compound; symmetry; method; Mn magnetic moment [μB]
MnAu4Zn3; P4/mmm; DFT (r2SCAN); 4.19